First-principles data

Formula & Case & Method & Remark & Arrhenius parameter E$_a$ for the rate constant from the adsorbed state at 250 °C [eV] & Base-10 logarithm of the unimolecular rate constant from the adsorbed state in s⁻¹ at 250 °C & log10 of the reverse rate constant in s⁻¹ at 250 °C & lg(r$_f$ / s⁻¹) per site, reverse reaction excluded, T = 250 °C \\
\hline
dried amorphous SiO$_2$ surface exposing strained Si sites (free OH density 1.4 nm⁻²) & reaction BCl3 → BCl2* + Cl*, surface cell area 1.45 nm², p = 10 Pa & transition-state theory on optB88-vdW//r2SCAN+rVV10 & r2SCAN+rVV10 missed its lab check on sticking probabilities; one patch of a glass that a learned potential made; the slab has a lower form & 0.29 & 10.2 & -1.8 & 2.5 \\